First-principles data

[DFT (r2SCAN)] tetragonal GaSnS₂ (space group No. 140): wavelength of the dip in reflectivity = 450 nm, reflectance at the dip = 23 %